Calculated properties

According to r2SCAN+rVV10, Bi6TaO12 (R-3) has a polarization contrast in reflectance at 1064 nm of 9 points.